DFT results

- monoclinic HfO2, Ca replacing Hf neighboring N replacing O, charge +1, spin 1, on the O site with 3 Hf at a mean 2.08 Å, about C1 symmetry, nucleus: Hf with 6 O at 2.04 to 2.20 Å and 1 N at 2.30 Å, 2.3 Å from the atom with the most spin: hybrid DFT (HSE06) net spin on the atom (in its Voronoi cell) 0.017 electrons, net p spin on the atom (in its PAW sphere) 0.004 electrons, net d spin on the atom (in its PAW sphere) 0.006 electrons